Simulation summary

stepped Si(001)-(2×1) with rebonded SB steps, H-terminated except at the reaction site, reaction H2S(g) → SH* + H* (dissociative adsorption) at two neighbouring rebonded atoms at a step's foot (bare Si and bare Si), surface supercell of 4.73 nm²
functional: r²SCAN+rVV10
remark: the saddle may be that of another motion
R(S-Si) in the transition-state geometry, new bond: 2.41 Å
R(H-Si) in the transition-state geometry, new bond: 3.45 Å
transition-state interatomic distance of the S–H bond broken in the reaction: 1.35 Å
lower bound on the imaginary vibrational wavenumber of the transition state: 184 1/cm